Simulation summary

r2SCAN meta-GGA predicts that HfCoNi4 (F-43m) has a computed electronic band gap of 0.00 eV. HSE06 hybrid DFT gives Sc3In5 (Cmmm) a computed electronic band gap of 0.00 eV.